Within optB88-vdW, a sheet of 1T-NbS2 in P-3m1 (1 layer) is found to have a DOS within ~0.2 eV of E_F of 0.614 states/eV per atom.
Within GGA-PBEsol, the (11-20) surface of ZrMoN2 in P-6m2 (6.0 Å film) is found to have a DOS within ~0.2 eV of E_F of 0.922 states/eV per atom.
Within rVV10, 1T-platinum diselenide in P-3m1 is found to have a DOS within ~0.2 eV of E_F of 0.235 states/eV per atom.
Within rSCAN, D022 tantalum trialuminide is found to have a DOS within ~0.2 eV of E_F of 0.137 states/eV per atom.